Simulation summary

At the RPBE on r2SCAN geometries level, hafnium at the aluminum position in Ni$_{2}$Al$_{3}$ (#164) (energetically preferred site among the inequivalent ones) (remark: not checked against measurements) shows a Hf impurity formation energy, referenced to bulk Hf and bulk Al of 0.95 eV.
At the r2SCAN molecular dynamics level, the recoil ejection of Mo from the surface of clean Mo(100) surface after addition of 10.1 S/nm² (θ = 0° kick along the outward normal to Mo, 11.1 eV, anchored by 9 Mo-Mo and 4 Mo-S bonds, 1.56 Å below the highest atom, 0.79 nm² cell, 0 K, single trajectory) shows a net potential-energy increase ΔE$_{p}$ after 107.43 fs of 7.14 eV, a net potential-energy increase ΔE$_{p}$ after 132.28 fs of 7.79 eV, a net potential-energy increase ΔE$_{p}$ after 157.76 fs of 8.31 eV, a net potential-energy increase ΔE$_{p}$ after 187.49 fs of 8.69 eV and a net potential-energy increase ΔE$_{p}$ after 221.46 fs of 8.33 eV.
At the r2SCAN level, an O atom (bonded to 2 Ga and 2 Zn; 3.51 Å from the defect) at interstitial H (charge -1; as H on metal; nearest metals Ga at 1.6 Å, Zn at 2.3 Å, Zn at 2.4 Å, Ga at 2.7 Å and Zn at 3.1 Å) in amorphous In-Ga-Zn-O (In:Ga:Zn = 1:3:2) (remark: not checked against measurements; a learned potential made the glass; usually not the lowest form at this charge; without the cell's charged background, about 0.2 eV higher per unit of positive charge; with the core hole its sign may differ) shows an O 1s BE shift (initial state only) vs. mean O BE of the defect-free film of 0.51 eV and an O 1s binding energy shift without final-state effects, relative to the same atom in the absence of the defect of 0.05 eV.
According to harmonic transition-state theory on RPBE//rev-vdW-DF2, the reaction Al(acac)Cl2* → Al(acac)Cl* + Cl* on Al-terminated NiAl(100) (acac: acetylacetonate) (remark: an adsorbate has partly split) has a log10(k$_{1}$/s⁻¹), forward step, T = 200 °C of 11.9, a log10(k$_{1}$/s⁻¹), forward step, T = 300 °C of 12.0 and a log10(k$_{1}$/s⁻¹), forward step, T = 400 °C of 12.0.